Compound & Symmetry & Case & Theory & Remark & γ$_{surf}$ [J/m²] & experiment \\
\hline
CdPbSSe & R3m & (11-20) surface, 8.2 Å film & PET-OMAD-S (machine-learned potential) & - & 0.4 & - \\
CoMnSi (010) surface & Pnma & 3.5 Å film & DFT (LDA) & - & 2.7 & - \\
AlGaSb$_2$ (010) surface & Cm & 8.8 Å film & PET-MAD-S 1.6 (machine-learned potential) & - & 0.6 & - \\
Fe$_4$ZrBaP$_4$ (010) surface & C2/m & 7.7 Å film & DFT-PBE & doubtful & 1.2 & - \\
In$_3$NAsSb (11$\bar{2}$0) surface & P3m1 & 6.3 Å film & DFT-PBEsol & doubtful: it includes the strain energy of another functional's geometry & 0.4 & - \\
Zr$_6$CN$_5$ (100) surface & C2/m & 9.8 Å film & optB86b-vdW & doubtful: it includes the strain energy of another functional's geometry & 2.9 & - \\
TaLaO$_4$ (010) surface & P2/c & 17.0 Å film & DFT-r2SCAN & - & 0.7 & - \\
Al2NP & P3m1 & (11-20) surface, 7.0 Å film & DFT (LDA) & doubtful: it includes the strain energy of another functional's geometry & 0.7 & - \\
GaInCu$_2$O$_4$ (10$\bar{1}$0) surface & P$\bar{3}$m1 & 5.4 Å film & DFT-PBEsol & - & 0.6 & - \\
TiPtCuAl3 & Amm2 & (010) surface, 5.5 Å film & DFT-r2SCAN & doubtful: it includes the strain energy of another functional's geometry & 1.9 & - \\
zinc-blende ZnS & F-43m & (110) surface, 17.1 Å film & Stillinger-Weber (force field) & - & 1.2 & - \\
4H hexagonal Ag (0001) surface & - & 11.7 Å film & SCC-DFTB (tight binding) & - & 1.1 & Ag (Fm-3m): mean surface energy 1.14 J/m² \\
Co$_5$Fe$_2$ (100) surface & C2/m & 3.9 Å film & EAM (force field) & - & 2.2 & - \\
Mn2V2O7 & C2/m & (110) surface, 5.0 Å film & PBE+U & doubtful: it includes the strain energy of another functional's geometry & 0.5 & - \\
fluorite-type In$_2$Pt (111) surface & - & 7.3 Å film & DFT-PBEsol & - & 0.9 & - \\
CoRhFe$_2$ (001) surface & Cmcm & 6.2 Å film & MACE-MPA-0 (machine-learned potential) & - & 2.0 & - \\
SnPbSSe (11$\bar{2}$0) surface & R3m & 4.2 Å film & vdW-DF-cx & doubtful: it includes the strain energy of another functional's geometry & 0.4 & - \\
beta-cristobalite SiO2 & I-42d & (110) surface, 5.3 Å film & PBE+D3(BJ) & doubtful: it includes the strain energy of another functional's geometry & 1.4 & SiO2 (amorphous): mean surface energy 0.259 J/m² (296 K, heat of solution) \\
ThSbTe (100) surface & P4/nmm & 8.8 Å film & DFT-PBEsol & - & 0.8 & - \\
AlNi (10$\bar{1}$0) surface & R$\bar{3}$m & 7.1 Å film & EAM (force field) & - & 1.8 & - \\
SiC (100) surface & Pmma & 4.5 Å film & non-SCC DFTB (tight binding) & - & 1.6 & SiC (phase not stated): mean surface energy 2.8 J/m² (ceramic) \\
CoReP (010) surface & Pnma & 3.8 Å film & MACE-MPA-0 (machine-learned potential) & - & 2.4 & - \\
hawleyite (CdS) & - & (110) face, 18.6 Å film & DFT-PBEsol & - & 0.4 & - \\
GaAs (110) surface & - & 18.4 Å film & Tersoff (force field) & - & 0.9 & surface energy 0.86 J/m² (zinc-blende, (110) face) \\
PbBi & P4/mmm & (110) surface, 7.5 Å film & DFT-PBEsol & doubtful: it includes the strain energy of another functional's geometry & 0.5 & - \\
GaPt$_2$Sb (100) surface & Pmn2$_1$ & 3.8 Å film & DFT-PBEsol & - & 1.0 & - \\
WTi$_2$Si$_6$ (100) surface & C2/m & 8.1 Å film & PW91 & doubtful: it includes the strain energy of another functional's geometry & 1.6 & - \\
rock-salt SnTe & Fm-3m & (001) surface, 9.6 Å film & DFT-PBE & - & 0.2 & - \\
GaIn$_4$As$_5$ (010) surface & Imm2 & 10.8 Å film & RPBE & doubtful: it includes the strain energy of another functional's geometry & 0.4 & - \\
GaN (10$\bar{1}$0) surface & - & 5.5 Å film & vdW-DF2 & doubtful: it includes the strain energy of another functional's geometry & 1.6 & - \\
MoGe & P6/mmm & (10-10) surface, 6.2 Å film & revPBE & doubtful: it includes the strain energy of another functional's geometry & 1.6 & - \\
CsCl-type RhMg (110) surface & Pm$\bar{3}$m & 10.9 Å film & DFT-PBE & doubtful: it includes the strain energy of another functional's geometry & 1.5 & - \\